triclinic C1 Ge1 La2 O7 (space group P$\bar{1}$, No. 2)
functional: r²SCAN
stiffness matrix element C$_{44}$: 37.9 GPa
stiffness matrix element C$_{55}$: 42.2 GPa
stiffness matrix element C$_{66}$: 35.0 GPa
stiffness matrix element C$_{14}$: 3.2 GPa
stiffness matrix element C$_{15}$: -3.9 GPa
stiffness matrix element C$_{16}$: -0.9 GPa

orthorhombic Sr-Ir-In compound SrIrIn$_{2}$ (space group Cmcm, No. 63)
functional: r²SCAN
stiffness matrix element C$_{11}$: 98.8 GPa
stiffness matrix element C$_{12}$: 38.3 GPa
stiffness matrix element C$_{13}$: 80.6 GPa
stiffness matrix element C$_{22}$: 71.0 GPa
stiffness matrix element C$_{23}$: 33.4 GPa
stiffness matrix element C$_{33}$: 103 GPa

RbCrUO6(OH)·H2O (space group P21/c)
functional: r²SCAN
bulk modulus: 19 GPa

monoclinic La-Fe compound La$_{2}$Fe (space group C2/m, No. 12)
functional: r²SCAN
La-5d N(E$_{F}$) per eV per La atom: 0.94
La-4f N(E$_{F}$) per eV per La atom: 0.088
Fe-3d N(E$_{F}$) per eV per Fe atom: 0.39